{"formula": "tetragonal TiZnPt10P2", "sg": "#139", "xc": "PET-MAD-S 1.6 (machine-learned potential)", "lowest q = 0 optical phonon frequency ν_opt (minus sign if imaginary) [1/cm]": 57.75}
{"formula": "kotulskite (palladium monotelluride)", "xc": "PBEsol", "density of states within about 0.2 eV of the Fermi energy [states/eV per atom]": 0.508, "mean carrier speed at the Fermi energy [10⁵ m/s]": 5.910, "G_H [GPa]": 23.76, "aggregate Young's modulus Y (VRH) [GPa]": 66.76, "second-order elastic constant C11 [GPa]": 152.5, "second-order elastic constant C12 [GPa]": 114.9}
{"formula": "trigonal MgLuNi2P2", "sg": "#164", "xc": "SevenNet-l3i5 (machine-learned potential)", "volume [Å3/atom]": 15.5}
{"formula": "trigonal HfSnSe2Te2", "sg": "#156", "case": "at 1.5 GPa", "xc": "HSE06+D3(BJ)", "calculated electronic band gap [eV]": 0.00}